DFT results

Compound; Case; Method; B-Cl distance (bond that the reaction breaks) [Å]; B-Cl Mayer bond order (bond that the reaction breaks); Cr-Cl distance (bond that the reaction forms) [Å]; Cr-Cl Mayer bond order (bond that the reaction forms); B-O distance (bond that the reaction forms) [Å]; B-O Mayer bond order (bond that the reaction forms)
gas-phase CrO2Cl2 + BCl3 → CrO(BCl2O)Cl3 addition intermediate; singlet state, after bond formation but before bond cleavage; ωB97X-D3(BJ); 2.05; 0.62; 2.36; 0.82; 1.46; 0.89